Computed values

hybrid DFT (HSE06) predicts that LiAl3Ti2O9 (space group C2/m) has a calculated bandgap energy of 4.05 eV.

hybrid DFT (HSE06) gives Ba5Te2O11 (space group C2/m) a calculated bandgap energy of 4.16 eV.

hybrid DFT (HSE06) predicts that TlSn2F5 (space group P21/m) has a calculated bandgap energy of 4.06 eV.

DFT (r2SCAN) gives NiRhGaGe (space group R3) a calculated bandgap energy of 0.00 eV.

DFT (r2SCAN) predicts that CaSi (space group Pnma) has a calculated bandgap energy of 0.00 eV.

hybrid DFT (HSE06) gives CaY2Te4 (space group Fd-3m) a calculated bandgap energy of 2.35 eV.

DFT (r2SCAN) predicts that Rb4ZrO4 (space group P-421c) has a calculated bandgap energy of 3.66 eV.

hybrid DFT (HSE06) gives BeCN2 (space group Pnma) a calculated bandgap energy of 2.11 eV.

r2SCAN+rVV10 predicts that ErLuCl6 (space group C2) (remark: 4f levels left out) has a calculated bandgap energy of 5.20 eV.

hybrid DFT (HSE06) predicts that Cs3HF2 (space group I4/mmm) has a calculated bandgap energy of 4.01 eV.

DFT (r2SCAN) gives ThRh2Si2 (space group I4/mmm) a calculated bandgap energy of 0.00 eV.

DFT (r2SCAN) predicts that TlVO2(SeO3) (space group Pna21) has a calculated bandgap energy of 2.57 eV.

DFT (r2SCAN) predicts that CaYPd2 (space group R3) has a calculated bandgap energy of 0.00 eV.

hybrid DFT (HSE06) gives GeNCl (space group P4/nmm) a calculated bandgap energy of 0.69 eV.

hybrid DFT (HSE06) predicts that ErTa3S6 (space group P6322) (remark: 4f levels left out) has a calculated bandgap energy of 0.86 eV.

r2SCAN+rVV10 predicts that Na2Ti2As2H (space group I4/mmm) has a calculated bandgap energy of 0.00 eV.